Simulation summary

- splitting of the Hf–N bond of HfF3-NHHf(OH)3 (a molecular model of the oxidised surface of hafnium nitride) on reaction with HF in water, 3 further explicit waters, etchant at 1 mol/L, a path on which the metal first binds the new group: LC-ωPBE-D3(BJ)/SMD//B3LYP-D4 (remark: this method missed its lab check; includes the metal's uptake of water; the metal may hold too few waters; forms with a further bridge, which can be much lower, were left out) complexation free energy at 25 °C (reactant complex minus separated reactants) -183.0 kJ/mol, Gibbs free energy of the first transition state (Hf-F bond formation) relative to the separated reactants at 25 °C -147.9 kJ/mol, G_rel of the intermediate after coordination of a new non-water ligand to the metal and before bond cleavage (25 °C, reference: separated reactants) -240.3 kJ/mol, G(TS2) − G(separated reactants) for the Hf–N bond-breaking step at 25 °C -167.4 kJ/mol, free energy of the product complex with respect to the isolated reactants at 25 °C -283.1 kJ/mol
- diffusion of S along the boundary of a Σ7 (321)[-111] symmetric tilt bicrystal of fcc Cu: RPBE (remark: the same calculation in r2SCAN missed its lab check; may depend on the cell's width) activation energy difference relative to bulk diffusion, along the easiest direction -0.24 eV, lowest grain-boundary diffusion activation energy relative to bulk, including the segregation energy -1.15 eV